DFT results

Calculations on tetragonal BaCa2Mg [P4/mmm] with HISS+SOC yield an average volume per atom of 43.7 Å^3/atom.
With HISS, we obtain for tetragonal HfGa2Al3 [P-4m2] an average volume per atom of 17.8 Å^3/atom.